tetragonal ZrGeSb (P4/nmm), (001)-oriented surface by DFT-PBE -> work function 4.72 eV
Nb3P4S3 (Im-3m), (110) surface by DFT (r2SCAN) -> work function 5.01 eV